## magnesium selenide (MgSe) (space group F4̄3m), temperature: 300
Boltzmann equation in PET-MAD, on a structure that the potential relaxed and DFT didn't results
average lattice thermal conductivity at 300 K from the Boltzmann transport equation with a machine-learned potential: 24.73 W/(m·K)
MLIP-BTE lattice thermal conductivity κ_L in the best-conducting direction at 300 K: 24.73 W/(m·K)
phonon thermal conductivity κ_ph in the direction where it is lowest, from the Boltzmann equation with an ML potential at 300 K: 24.73 W/(m·K)
MLIP-based Boltzmann-transport lattice thermal conductivity anisotropy (highest/lowest direction) at 300 K: 1.00
direction-averaged LTC in the isotopically pure limit at 300 K (MLP-based phonon BTE): 27.55 W/(m·K)
mode-averaged relative phonon linewidth ⟨Γ/ω⟩ (MLFF + BTE, 300 K): 0.67 %

## lithium bismuth sulfide (Li₃BiS₃) (space group R3̄), temperature: 300
Boltzmann equation in PET-MAD, on a structure that the potential relaxed and DFT didn't results
average lattice thermal conductivity at 300 K from the Boltzmann transport equation with a machine-learned potential: 1.73 W/(m·K)
MLIP-BTE lattice thermal conductivity κ_L in the best-conducting direction at 300 K: 1.73 W/(m·K)
phonon thermal conductivity κ_ph in the direction where it is lowest, from the Boltzmann equation with an ML potential at 300 K: 1.72 W/(m·K)
MLIP-based Boltzmann-transport lattice thermal conductivity anisotropy (highest/lowest direction) at 300 K: 1.01
direction-averaged LTC in the isotopically pure limit at 300 K (MLP-based phonon BTE): 1.74 W/(m·K)
mode-averaged relative phonon linewidth ⟨Γ/ω⟩ (MLFF + BTE, 300 K): 3.70 %